DFT results

Calculations on one Ar atom in amorphous Si2N2O with transition-state theory on rev-vdW-DF2 on r2SCAN+rVV10 geometries (remark: not checked against measurements; a learned potential made the glass; uncertain by an order of magnitude or more; a real film may be far more permeable) yield a 5-cell median of log₁₀ permeability at 25 °C in the dilute limit, with permeability in mol·m/(m²·s·Pa) of -94.0, a 5-cell median of log₁₀ permeability at 200 °C in the dilute limit, with permeability in mol·m/(m²·s·Pa) of -64.6, a 5-cell median of log₁₀ permeability at 400 °C in the dilute limit, with permeability in mol·m/(m²·s·Pa) of -49.8 and a 5-cell median of log₁₀ permeability at 900 °C in the dilute limit, with permeability in mol·m/(m²·s·Pa) of -34.7.
With transition-state theory on r2SCAN+rVV10, we obtain for one triplet O2 molecule in H-containing amorphous SiBCN (8 at.% H, simulated as Si₂₈B₂₄N₅₄C₈H₁₀) (bottleneck in one cell, ring of 2 Si + 5 B + 2 C + 5 N, center 1.31 Å from the closest atom of the pristine glass, closest contact d(O–H) = 1.96 Å) (remark: not checked against measurements; the glass is a bond-switching model; the search can miss sites where the gas takes an electron or reacts; may hold only below about 10^5 Pa; for the intact gas, which may also react with the glass; uncertain by an order of magnitude or more; a real film may be far more permeable) a decadic logarithm of the gas permeability coefficient in mol·m⁻¹·s⁻¹·Pa⁻¹ for that cell at infinite dilution and 25 °C of -39.1.
With transition-state theory on r2SCAN+rVV10, we obtain for one Ar atom in a-HfSiO₄ (diffusion bottleneck of a single cell, in an Hf4Si2O6 ring, centered 2.01 Å from the closest atom of the guest-free glass, closest contact d(Ar–O) = 2.61 Å) (remark: not checked against measurements; a learned potential made the glass; the top is approximate, as no saddle converged; uncertain by an order of magnitude or more; a real film may be far more permeable) a decadic logarithm of the gas permeability coefficient in mol·m⁻¹·s⁻¹·Pa⁻¹ for that cell at infinite dilution and 25 °C of -38.5, a decadic logarithm of the gas permeability coefficient in mol·m⁻¹·s⁻¹·Pa⁻¹ for that cell at infinite dilution and 200 °C of -29.5, a decadic logarithm of the gas permeability coefficient in mol·m⁻¹·s⁻¹·Pa⁻¹ for that cell at infinite dilution and 400 °C of -25.0 and a decadic logarithm of the gas permeability coefficient in mol·m⁻¹·s⁻¹·Pa⁻¹ for that cell at infinite dilution and 900 °C of -20.3.
With transition-state theory on rev-vdW-DF2 on r2SCAN+rVV10 geometries, we obtain for one NH3 molecule in amorphous Si₄₂C₁₀O₆₄ cell representing H-free SiOC with 9 at.% C (remark: not checked against measurements; the glass is a bond-switching model; for the intact gas, which may also react with the glass; uncertain by an order of magnitude or more; a real film may be far more permeable; in some cells a lower path may be missing) a 5-cell median of log₁₀ permeability at 200 °C in the dilute limit, with permeability in mol·m/(m²·s·Pa) of -20.7, a 5-cell median of log₁₀ permeability at 400 °C in the dilute limit, with permeability in mol·m/(m²·s·Pa) of -19.0 and a 5-cell median of log₁₀ permeability at 900 °C in the dilute limit, with permeability in mol·m/(m²·s·Pa) of -17.1.
With transition-state theory on r2SCAN+rVV10, we obtain for one Cl2 molecule in reduced-density amorphous SiO₂ (closest guest–host pair Cl···O at 2.93 Å, in one cell's bottleneck, bounded by a ring of 8 Si plus 8 O and centred 2.86 Å from the nearest atom of the glass without the guest) (remark: not checked against measurements; the glass is a bond-switching model; uncertain by an order of magnitude or more; a real film may be far more permeable) a decadic logarithm of the gas permeability coefficient in mol·m⁻¹·s⁻¹·Pa⁻¹ for that cell at infinite dilution and 200 °C of -13.8, a decadic logarithm of the gas permeability coefficient in mol·m⁻¹·s⁻¹·Pa⁻¹ for that cell at infinite dilution and 400 °C of -14.1 and a decadic logarithm of the gas permeability coefficient in mol·m⁻¹·s⁻¹·Pa⁻¹ for that cell at infinite dilution and 900 °C of -14.3.
With transition-state theory on r2SCAN on r2SCAN+rVV10 geometries, we obtain for one Ar atom in borosilicate glass (Si₃₀B₈O₇₂ model, Si:B = 15:4) (remark: not checked against measurements; the glass is a bond-switching model; may hold only below about 10^5 Pa; uncertain by an order of magnitude or more; a real film may be far more permeable) a 5-cell median of log₁₀ permeability at 25 °C in the dilute limit, with permeability in mol·m/(m²·s·Pa) of -33.3.
With transition-state theory on r2SCAN+rVV10, we obtain for one Kr atom in a-Al₂O₃ (closest guest–host pair Kr···O at 2.46 Å, in one cell's bottleneck, bounded by a ring of 5 Al plus 5 O and centred 1.56 Å from the nearest atom of the glass without the guest) (remark: not checked against measurements; a learned potential made the glass; bonds of the glass change; one of the path's saddles is unconfirmed, so the barrier may be too low; a lower path may be missing; the top is approximate, as no saddle converged; uncertain by an order of magnitude or more; a real film may be far more permeable) a decadic logarithm of the gas permeability coefficient in mol·m⁻¹·s⁻¹·Pa⁻¹ for that cell at infinite dilution and 25 °C of -123.0, a decadic logarithm of the gas permeability coefficient in mol·m⁻¹·s⁻¹·Pa⁻¹ for that cell at infinite dilution and 200 °C of -82.8 and a decadic logarithm of the gas permeability coefficient in mol·m⁻¹·s⁻¹·Pa⁻¹ for that cell at infinite dilution and 400 °C of -62.4.
With transition-state theory on r2SCAN+rVV10, we obtain for one CH4 molecule in borophosphosilicate glass with three B and two P to 14 Si (modelled as Si28B6P4O75) (at one cell's bottleneck, in a ring of 4 Si, 1 B, 2 P and 7 O atoms, centred 1.94 Å from the nearest atom of the undisturbed glass, closest contact H to O 2.14 Å) (remark: not checked against measurements; the glass is a bond-switching model; uncertain by an order of magnitude or more; a real film may be far more permeable) a decadic logarithm of the gas permeability coefficient in mol·m⁻¹·s⁻¹·Pa⁻¹ for that cell at infinite dilution and 25 °C of -52.7, a decadic logarithm of the gas permeability coefficient in mol·m⁻¹·s⁻¹·Pa⁻¹ for that cell at infinite dilution and 200 °C of -39.0, a decadic logarithm of the gas permeability coefficient in mol·m⁻¹·s⁻¹·Pa⁻¹ for that cell at infinite dilution and 400 °C of -32.0 and a decadic logarithm of the gas permeability coefficient in mol·m⁻¹·s⁻¹·Pa⁻¹ for that cell at infinite dilution and 900 °C of -24.9.